We ran r2SCAN+rVV10 on Bi₃O₂S₃ (I4/mmm) (remark: or more) and found that its maximum directional electron effective mass is 50 m_e and its highest hole effective mass in any crystal direction is 50 m_e.

When MgPt (P4/mmm) is calculated with DFT-PBEsol, the ω_log is 13.0 meV and the product λ⟨ω²⟩ of EPC constant and mean square phonon frequency is 48 meV².

We ran DFT (r2SCAN) on Li₅La₂Y (P4/mmm) and found that its formation energy is 0.04 eV atom⁻¹.

When PaPtP (P6₃/mmc) is calculated with DFT-PBE, the cell volume per atom is 19.2 Å³ per atom.